First-principles data

With LAK on r2SCAN geometries, we obtain for SiGe (F-43m) with O on 1.56% of the Si sites (3.7×10²⁰ cm⁻³) (ordered alloy, periodic array of neutral dopants, at the undoped r2SCAN lattice, site symmetry 3m, no spin-orbit coupling) (remark: not checked against measurements; another form is close in energy, and other methods may prefer it; other states lie between the host-like edges) a calculated minimum filled-to-empty band gap E_gap of the doped material across the Brillouin-zone sampling points of 0.477 eV.
With LAK on r2SCAN geometries, we obtain for InSb (F-43m) with N on 1.56% of the Sb sites (2.3×10²⁰ cm⁻³) (periodic array of neutral dopants, at the undoped r2SCAN+rVV10 lattice, no spin-orbit coupling) (remark: not checked against measurements; the doped cell's gap is inverted; the doped cell is a semimetal) a calculated minimum filled-to-empty band gap E_gap of the doped material across the Brillouin-zone sampling points of 0.000 eV.